La2Ti3Si2O13 (space group P1); HSE06; theoretical electronic band gap 3.99 eV